DFT results

compound  system  method  remark  stable defect charge at EF − EV = 0, with EV that of GaN [e]  stable charge q at the GaN conduction-band edge Fermi level position [e]
an Al vacancy near the interface of pseudomorphic Al0.5Ga0.5N on GaN(0001)  3.5 Å into the Al0.5Ga0.5N from interface 2, the N face, (000-1), of GaN against Al0.5Ga0.5N, at a site bonded to 4 N  HSE06  one site in one model; shallow levels aren't counted; the defect moves or rebonds away from this site  3  -3
interstitial H near the interface of Si3N4 on the polar faces of GaN  4.9 Å from interface 2 toward the GaN bulk, N-polar GaN(000-1) in contact with Si3N4, +1 charge state bonded to 1 N, -1 charge state bonded to 3 Ga  TASK  one site in one model; shallow levels aren't counted  1  -1
near-interface interstitial H atom in the Al2SiO5-on-GaN(0001) stack  Ga-face (0001) GaN against a-Al2SiO5, interface 1, 1.8 Å into the amorphous side, neighbours 1 O (charge +1) or 1 Si (charge -1)  TASK  one site in one model; shallow levels aren't counted; includes a wider rearrangement of the stack; its depth differs with its charge  1  -1
interstitial O near the interface of SiO2 on the polar faces of GaN  6.2 Å into the amorphous SiO2 from interface 1, the Ga face, (0001), of GaN against SiO2, bonded to 1 O + 1 Si at charge +1, bonded to 1 Ga + 1 Si at charge -2  TASK  one site in one model; shallow levels aren't counted; its depth differs with its charge  0.00  -2
a Ga vacancy with added 2 H near the interface of Al2O3 on GaN(0001)  0.8 Å into the GaN from interface 1, the Ga face, (0001), of GaN against Al2O3  HSE06  one site in one model; shallow levels aren't counted; includes a wider rearrangement of the stack  5  -1